Computed values

The mean spectrum of 64 random O atoms in amorphous phase of In-Ga-Zn-O with 1:3:6 cation stoichiometry (no defects, spectrum broadened by 1 eV and calibrated in energy to the experimental ZnO peak) was studied in LAK with a full core hole on r²SCAN geometries (remark: such values missed their lab check; a learned potential made the glass), where its onset of the O K-edge absorption (where the cross-section reaches 0.25 Mb) equals 532.10 eV, its centroid of the O K-edge absorption (over 528 to 548 eV) equals 538.54 eV and its peak energy of the O K-edge absorption (the only peak) equals 534.8 eV.
a SrTiO3–CaTiO3 perovskite superlattice with (110) orientation (period of 3 + 1 cation planes, relaxed to zero stress) was studied in DFT (LDA) (remark: not checked against measurements), where its energy relative to 0.75 perovskite SrTiO3 + 0.25 perovskite CaTiO3 equals 46.9 meV per formula unit.
The reaction Si-O + H2 → Si-H + H-O of one molecule with one Si-O bond in glassy Si4O5N2 (d(Si–O) = 1.63 Å at a single typical bond before the molecule adsorbs, attacked Si: 2 O, 2 N, leaving O: 2 Si, 152° to the bond) was studied in r²SCAN+rVV10 (remark: a learned potential made the glass), where its Bader charge of the attacked Si equals 3.18 e and its Bader charge of the leaving O equals -1.65 e.
A Ga atom (bonded to 3 N at 1.93 to 1.94 Å; 2.0 Å from the defect's centre; 3.6 Å into the GaN from the interface at the Ga face (0001) of GaN) at an N vacancy (charge +1; 4.2 Å into the GaN from the interface at the Ga face (0001) of GaN) in a stack of commensurately strained Al0.25Ga0.75N on (0001) GaN was studied in PBEsol ΔSCF on HSE06 geometries (remark: atoms' shifts narrowly missed their lab check; one small model of the interface; the alloy is an ordered stand-in), where its core-level Ga 2p binding-energy shift (relative to the mean line inside the GaN without the defect) equals 0.52 eV, its initial-state part of the Ga 2p shift (relative to the mean line inside the GaN without the defect) equals 0.93 eV and its final-state (screening) part of the Ga 2p shift (relative to the mean line inside the GaN without the defect) equals -0.41 eV.
Carbon incorporated on the boron sublattice complexed with oxygen incorporated on the nitrogen sublattice (C_B–O_N) in BN (space group F-43m) (charge +1, spin 1/2, about C3v symmetry, nucleus: C with 3 N at 1.44 Å, part of the defect and with the most spin) was studied in DFT-HSE06, where its principal ¹³C hyperfine value (smallest in size) equals 121 MHz, its principal ¹³C hyperfine value (middle in size) equals 121 MHz, its principal ¹³C hyperfine value (largest in size) equals 380 MHz and its core-polarization part of the isotropic ¹³C hyperfine coupling equals -104 MHz.
An O atom (neighbours Ga at 1.84 Å (which has 4 O), Zn at 1.94 Å (4 O), Zn at 2.20 Å (5 O), Zn at 2.40 Å (5 O); 3.26 Å from the defect) at an O vacancy (charge +2; the missing O was bonded to 2 In and 2 Zn; nearest metals Zn at 2.4 Å, In at 2.6 Å, Zn at 2.6 Å, In at 2.7 Å and In at 3.3 Å) in amorphous phase of In-Ga-Zn-O with 5:1:3 cation stoichiometry was studied in r²SCAN with half a core hole (remark: such values missed their lab check; a learned potential made the glass; includes a lasting rearrangement of the glass), where its shift of the onset of the O K-edge absorption (relative to the same atom without the defect) equals -0.31 eV and its shift of the centroid of the O K-edge absorption (relative to the same atom without the defect) equals 0.01 eV.
the Si vacancy plus 3 H near the interface of SiO2 on Si0.75Ge0.25(001) pseudomorphic to Si (3.5 Å deep in Si0.75Ge0.25, measured from interface 1) was studied in DFT-r2SCAN (remark: one site in one model; a nearby site is lower; a lower state of another sort isn't counted; includes a wider rearrangement of the stack; not checked against measurements), where its passivation reaction energy (negative if exothermic) exchanging atoms with H2 molecules (Fermi level at mid-gap of Si0.75Ge0.25) equals -2.08 eV.
monoclinic (P21/c) ZrO2 with Y on 3.12% of the cation sites and Cl on 1.56% of the anion sites (stress-free, one quasi-random Zr31YO63Cl cell) was studied in r²SCAN+rVV10 (remark: not checked against measurements), where its energy relative to the polar Pca21 phase equals -38.7 meV per formula unit.
Within r²SCAN ΔSCF, nitrogen incorporated on the oxygen sublattice complexed with titanium incorporated on the magnesium sublattice (N_O–Ti_Mg) in MgO (charge +1, atom: O with 1 Ti at 2.04 Å and 5 Mg at 2.12 to 2.20 Å, 2.0 Å from the defect) (remark: such values missed their lab check) is found to have a core-level O 1s binding-energy shift (relative to the perfect crystal) of 0.77 eV, an initial-state part of the O 1s shift (relative to the perfect crystal) of 1.15 eV and a final-state (screening) part of the O 1s shift (relative to the perfect crystal) of -0.38 eV.
Within DFT-r2SCAN, an O atom (bonded to 1 Ga and 3 Zn at 1.78 to 2.10 Å) in amorphous gallium-zinc oxide (1:1 Ga:Zn) (no defects, quench #6) (remark: such values missed their lab check; a learned potential made the glass) is found to have a quadrupole coupling C_Q of ¹⁷O of -2.40 MHz and a field-gradient asymmetry η of 0.71.
Within harmonic transition-state theory on RPBE//rev-vdW-DF2, the reaction Ni(iPr-amd)2* → Ni(iPr-amd)* + iPr-amd* on Al/Ni-terminated NiAl(110) precovered with 0.6 iPr-amd per nm² (1.64 nm² cell, iPr-amd: N,N'-diisopropylacetamidinate) (remark: the layer rearranges into a higher form than its reference, and a lower one may exist; the barrier may be far too high, as the path may not begin at the reactant's lowest pose; the barrier may be far too high, as the top wasn't joined to the reactant; no saddle, as the path falls straight to the products; may be too fast, as any rise to the separated fragments isn't counted; the reactant is unbound in this method, so this means little) is found to have a log10 of the forward rate constant in s⁻¹ (200 °C) of 0.3, a log10 of the forward rate constant in s⁻¹ (300 °C) of 2.3 and a log10 of the forward rate constant in s⁻¹ (400 °C) of 3.8.
Within optB88-vdW//rev-vdW-DF2, SiH3Cl* → SiH2Cl* + H* on F-precovered, Si-terminated tetragonal MoSi2(112) (16.9 F/nm²) (periodic surface cell of 1.24 square nanometres) (remark: not checked against measurements; the surface itself rearranges; the layer rearranges into a higher form than its reference, and a lower one may exist; the layer has a lower arrangement that the search missed; may include a further rebuilding of the surface) is found to have a reaction energy (each species adsorbed separately) of 0.99 eV.
An F atom (bonded to Ta, and to Ru of the surface) of intact adsorbed TaF5 on Ru(0001)-(2×2) with 0.25 ML of O in hcp sites (areal coverage of 0.99 per square nanometer) was studied in PBEsol ΔSCF on r²SCAN+rVV10 geometries (remark: not checked against measurements), where its core-level F 1s binding-energy shift (relative to F bonded to Ta in gaseous TaF5, a mean over 5 such atoms, after adding the adsorbate-free surface's work function) equals -3.26 eV.
a single Co adatom at a B step (with a triangular microfacet) of Ti(0001) was studied in transition-state theory on RPBE with PBEsol's prefactor (remark: the same calculation in r2SCAN+rVV10 missed its lab check on barriers; the prefactor is assumed, and may be tenfold off; only a scale, as the barrier is under 3 kT), where its rate per path of hopping along the step's foot (250 °C) equals 2.5e+11 s⁻¹ and its rate per path of hopping along the step's foot (400 °C) equals 4.3e+11 s⁻¹.
Within LAK on r²SCAN geometries, an H atom (neighbours In at 1.79 Å (which has 4 O), In at 2.30 Å (4 O); nearest O at 2.61 and 2.76 Å) at an O vacancy with one H 2.3 Å away (charge -1; as H on metal; the missing O was bonded to 3 In and 1 Ga; the metals nearest to the vacant site are In at 1.9 Å, In at 1.9 Å, Ga at 2.1 Å, In at 2.6 Å and Ga at 3.6 Å) in non-crystalline InGaZnO4 (remark: such values missed their lab check, which had only other elements; a learned potential made the glass; it may ionize in a larger cell; metals trap two of the electrons, and in HSE06 such forms are almost never as stable as charge +1) is found to have a quadrupole coupling C_Q of ²H of 0.052 MHz and a field-gradient asymmetry η of 0.22.
Within HSE06 on r²SCAN geometries, an O atom (bonded to 1 In and 2 Ga; 2.94 Å from the defect) at interstitial H (charge +1; as a hydroxyl; nearest metals Ga at 2.4 Å, Zn at 2.5 Å, In at 2.6 Å, In at 2.8 Å and Zn at 3.4 Å) in amorphous phase of In-Ga-Zn-O with 1:4:1 cation stoichiometry (remark: such values missed their lab check; a learned potential made the glass) is found to have a quadrupole coupling C_Q of ¹⁷O of 5.19 MHz.